cubic zirconium dodecaboride (110)/pyrochlore lanthanum zirconate (110) interface / r²SCAN+rVV10 (remark: this method failed a lab check: work of separation) / work of separation (WoS): 1.67 J m-2
Te in place of Ge or Si at the interface of NiSi0.5Ge0.5(010) on Si0.5Ge0.5(001), 1.62×10¹⁴ per cm² / r²SCAN (remark: a nearly equal site gives another shift; a lone dopant may differ; an idealized interface; this method failed its lab check) / E_rel (Ge site, Si₀.₅Ge₀.₅ interior, main interface site = 0): 1.24 eV / E_rel (Si site, Si₀.₅Ge₀.₅ interior, main interface site = 0): 1.21 eV / energy at the Si site in the seventh atomic layer of Si₀.₅Ge₀.₅ relative to the main interface site: 1.19 eV / energy to move the dopant from the main interface site to the Ge site in the third atomic layer of Si₀.₅Ge₀.₅: 0.54 eV / dopant energy on the Si lattice site in the second Si₀.₅Ge₀.₅ atomic layer from the interface, relative to the primary interface site: 0.10 eV / dopant energy on the Ge lattice site in the second Si₀.₅Ge₀.₅ atomic layer from the interface, relative to the primary interface site: 0.11 eV
film of titanium nitride (001) on barium oxide (110) (rock salt type) / r²SCAN+rVV10 with HSE06 band edges / Schottky barrier height for electrons: -0.17 eV
orthorhombic osmium diphosphide (010)/rhombohedral indium borate (101̄4) interface / r²SCAN+rVV10 / work of separation (WoS): 1.07 J m-2 / shortest nearest-neighbor distance across the interface: 2.15 Å / interfacial dipole: -0.75 eV
P-3m1 Ge2Sb2Te5(0001) on R-3c Al2O3(0001) / r²SCAN+rVV10 with HSE06 band edges / valence band step from the substrate to the film: 2.40 eV / conduction band step from the substrate to the film: -5.46 eV
purple plague/indium phosphide (110) Schottky contact / r²SCAN / interface energy E_int: 0.46 J m-2
hexagonal gallium nitride (101̄0) on cubic ruthenium monosilicide (100) / r²SCAN+rVV10 with HSE06 band edges / valence band step from the substrate to the film: -1.54 eV / conduction band step from the substrate to the film: 0.97 eV
a-Zr₀.₈Hf₀.₂O₂ on Ga₂AsSb / dielectric-dependent PBE0 (remark: a learned potential made the glass; this method failed its lab check) / calculated insulator band gap: 5.525 eV